| Formula | Case | Theory | Remark | Si-29 contact hyperfine constant [MHz] | Anisotropic part b of the silicon-29 hyperfine interaction (where A∥ = a + 2b) [MHz] |
|---|---|---|---|---|---|
| diamond cubic silicon | interstitial Rh (Rh_i), charge +1, spin 1, about Td symmetry, nucleus: Si with 4 Si at 2.35 Å, 5.93 Å from the atom with the most spin, mean of 12 alike | HSE06 hybrid DFT | the isotropic part lacks core polarization | -0.82 | -0.37 |